{"formula": "Cd₅P₂I₄", "sg": "P31m", "xc": "r²SCAN+rVV10", "mean atomic volume [Å^3/atom]": 34.2}
{"formula": "Rb₄Au₃Br", "sg": "P4/mmm", "xc": "r2SCAN", "mean atomic volume [Å^3/atom]": 35.0}
{"formula": "Ba₂TiTaO₆", "sg": "Fm3̄m", "xc": "r2SCAN", "mean atomic volume [Å^3/atom]": 13.3}
{"formula": "CuPtGe₂O₇", "sg": "Cmmm", "xc": "r²SCAN+U", "mean atomic volume [Å^3/atom]": 10.1}